Calculated properties

We ran r2SCAN+rVV10 on Al2In2SbAs3 (Cmmm) (remark: doubtful: it includes the strain energy of another functional's geometry) and found that its formation energy from the elements is -0.10 eV per atom.

When V5S8 (C2/m) (+1.5% biaxial strain in the (100) plane, other dimensions held) is calculated with MACE-MPA-0 (machine-learned potential), the strain energy is 3.454 meV/atom and the average in-plane stress (σxx + σyy)/2 (tensile > 0) is 2.152 GPa.

When PdPt4 (C2/m) (at 12 GPa) is calculated with OFR2, the mean atomic volume is 14.4 Å³ per atom.

When ScSbSe3 (P2_1/m) is calculated with LAK, the electron effective mass m* is 0.76 m0.